Calculated properties

crystal	symmetry	case	method	remark	result
gaseous GaFBr⁺	-	singlet, cation of: bromofluorogallium	ωB97X-D3(BJ)	-	vibrational wavenumber in the harmonic approximation (mode 1 out of 4, lowest first) 134 cm-1; vibrational wavenumber in the harmonic approximation (mode 2 out of 4, lowest first) 135 cm-1; vibrational wavenumber in the harmonic approximation (mode 3 out of 4, lowest first) 365 cm-1; vibrational wavenumber in the harmonic approximation (mode 4 out of 4, lowest first) 837 cm-1
(-111) facet of monoclinic HfO₂ hydroxylated to 2.3 terminal and 2.3 bridging OH sites per nm²	-	band of the bend of OH bonded to two Hf (the 2nd highest in wavenumber of 3 such; one mode per cell) at the reacting site after the step OH* + EtSH → SEt* + H2O, lateral cell size 1.3 nm²	r2SCAN+rVV10	such values missed their lab check in r2SCAN+rVV10; the product may have lower forms	harmonic frequency ω 845 cm-1; harmonic wavenumber ν̃ of the deuterated analogue (D instead of H) 613 cm-1
α-quartz SiO2	P3221	Hf on Si's site next to interstitial H, charge -1, C1 symmetry, local vibrational mode: the highest of 4, mainly a stretch of Hf-H	r2SCAN	-	harmonic frequency ω 1659 cm-1; harmonic vibrational frequency (72-site supercell, single k-point) 1638 cm-1
zinc-blende ZnS(110) slab bearing two intact H₂S, one SH and one H for every three surface Zn atoms	-	band of the Zn-S stretch of SH bonded to Zn (2 modes per cell), lateral cell size 1.2 nm²	rev-vdW-DF2	-	intensity-weighted average harmonic wavenumber 298 cm-1
β-Si₃N₄(0001) with 6.0 NH₂/nm² and 6.0 NH/nm²	-	band of the Si-N stretch of NH2 bonded to Si (mixed with the bend of CH bonded to two C and Hf; motion of the slab's own bonds; one mode per cell) at the reacting site after the step N-H* + Hf(MeCp)2Me(OMe) → N-Hf(MeCp)2(OMe)* + CH4, lateral cell size 1.5 nm²	r2SCAN+rVV10	such values missed their lab check in r2SCAN+rVV10; the product may have lower forms	harmonic frequency ω 836 cm-1
wurtzite GaN	P6₃mc, no. 186	B–Mg complex (B_Ga–Mg_Ga), charge -1, C1 symmetry, local vibrational mode: the highest of 8	RPBE at r2SCAN's lattice	-	harmonic frequency ω 808 cm-1
Si(111), with one H on each top Si atom	-	band of the antisymmetric deformation of CH3 bonded to N (the higher in wavenumber of 2 such; 3 modes per cell) at the reacting site after the step Si-H* + Hf(NEtMe)4 → Si-Hf(NEtMe)3* + HNEtMe, 1.2 nm² cell	rev-vdW-DF2	the product may have lower forms	intensity-weighted average harmonic wavenumber 1456 cm-1
hydroxylated MgO(111), with 13.1 bridging OH per nm²	-	band of the Mo-O stretch of O bonded to three Mg and Mo (mixed with the skeletal bend at Mg bonded to six O; one mode per cell) at the reacting site after the step O-H* + MoO2Cl2 → O-MoO2Cl* + HCl, lateral cell size 0.9 nm²	r2SCAN+rVV10	such values missed their lab check in r2SCAN+rVV10; the product may have lower forms	harmonic frequency ω 761 cm-1; harmonic wavenumber ν̃ of the deuterated analogue (D instead of H) 767 cm-1
Ru(0001), with a full layer of H in fcc hollows	-	band of the in-plane vibration of H bonded to three Ru (the higher in wavenumber of 2 such; 6 modes per cell), lateral cell size 1.0 nm²	PBEsol	such values missed their lab check in r2SCAN+rVV10	intensity-weighted average harmonic wavenumber 948 cm-1
4H-SiC	-	Ti–C complex (Ti_Si–Cᵢ), 4H polytype, charge 0, Cs symmetry, local vibrational mode: the 3rd highest of 3, mostly of atoms other than the defect's C, in a phonon gap	r2SCAN	its lab check passed, but had no case like this	harmonic frequency ω 674 cm-1; vibrational frequency in the harmonic approximation with the defect's C labelled as ¹³C rather than ¹²C 673 cm-1; harmonic frequency with one ¹²C atom 1.34 Å from the defect's C replaced by ¹³C 659 cm-1
clean (2 × 1) Ge(001) surface	-	band of the rock of SiH2 bonded to Ge and Si (mixed with the rock of SiH3 bonded to Si; one mode per cell) at the reacting site after the step Si2H6(g) → Si2H5* + H* (at neighbouring atoms of two dimers in one row (bare Ge and bare Ge)), lateral cell size 2.6 nm²	r2SCAN+rVV10	the product may have lower forms	harmonic frequency ω 348 cm-1; harmonic wavenumber ν̃ of the deuterated analogue (D instead of H) 253 cm-1
CuAu-I ordered InGaAs2	P-4m2	O on As's site, In and Ga in alternate (001) planes (the real alloy is mostly random), charge +1, Cs symmetry, local vibrational mode: the highest of 2, mainly a stretch of Ga-O	r2SCAN	-	harmonic frequency ω 452 cm-1; harmonic vibrational frequency (64-site supercell, single k-point) 455 cm-1; harmonic vibrational frequency with ¹⁸O substituted for ¹⁶O at the defect O atom 429 cm-1
surface-hydroxylated α-Al₂O₃(0001) with bridge-bonded OH at an areal density of 15.3 nm⁻²	-	band of the bend of OH bonded to two Al (mixed with the bend of OH bonded to two Al and Hf; the 3rd highest in wavenumber of 4 such; 5 modes per cell) at the reacting site after the step O-H* + O-HfCl3* → (O)2HfCl2* + HCl (earlier: HfCl4 binds at O-H and loses Cl as HCl), lateral cell size 1.4 nm²	r2SCAN+rVV10	such values missed their lab check in r2SCAN+rVV10; the product may have lower forms; less sure, as it couples to atoms that were held	intensity-weighted average harmonic wavenumber 828 cm-1
β-Ga2O3	C2/m	interstitial H next to interstitial O, charge -1, C1 but nearly Cs symmetry, local vibrational mode: the 3rd highest of 5, a bend or wag of H across its bond to O	RPBE at r2SCAN's lattice	-	harmonic frequency ω 1019 cm-1
B4 ZnO	-	N–vacancy complex (N_O–v_O), charge -1, Cs symmetry, local vibrational mode: the 3rd highest of 3, mainly a stretch of Zn-N	HSE06 at r2SCAN's lattice	its lab check passed, but had no case like this; may lie within the host's longitudinal optical band	harmonic frequency ω 616 cm-1
gaseous PFCl⁺	-	singlet, cation of: chlorofluorophosphorus	ωB97X-D3(BJ)	-	vibrational wavenumber in the harmonic approximation (mode 1 out of 3, lowest first) 328 cm-1; vibrational wavenumber in the harmonic approximation (mode 2 out of 3, lowest first) 691 cm-1; vibrational wavenumber in the harmonic approximation (mode 3 out of 3, lowest first) 1005 cm-1
zinc-blende InP	F-43m, no. 216	vacancy–H complex (v_In–Hᵢ), charge -2, C3v symmetry, local vibrational mode: the highest of 3, mainly a stretch of P-H	HSE06 at r2SCAN's lattice	-	harmonic vibrational frequency (64-site supercell, single k-point) 2385 cm-1